Task: estimate the GW (G₀W₀@PBEsol) result for neutral Sr on the Ca site in Ti2CaSrO6 (space group I-42m, tetragonal) (40-atom cell).
Answer: computed widest gap near the Fermi level 3.856 eV and computed gap between filled and empty levels 3.856 eV

Q: What does DFT-HSE06 give for Zn on the Li site in HgLiCsSe2 (space group I-4m2, tetragonal) (1 in 5)?
A: The computed widest gap near the Fermi level is 1.581 eV and the computed gap between filled and empty levels is 0.000 eV.

Experiment gives undoped Hf3N4 (cubic Th3P4 type, I-43d) a band gap of 1.8 eV (nearly direct; spectroscopy combined with theory, soft X-ray spectroscopy).
Q: What does PBE0 give for Ti substituting for Hf in cubic Hf3N4 (space group I-43d) (1 in 12)?
A: The computed widest gap near the Fermi level is 2.400 eV and the computed gap between filled and empty levels is 2.400 eV.

Task: estimate the MS1 result for a neutral vacancy on the Li sublattice (site 2 of 2) in Ga2AlLi3O6 (space group C2/m, monoclinic) (36-atom cell).
Answer: computed widest gap near the Fermi level 4.659 eV and computed gap between filled and empty levels 0.000 eV